compound  symmetry  theory  volume [Å³/atom]
Rb4SrPu3O12  Im-3m  r2SCAN+U  16.5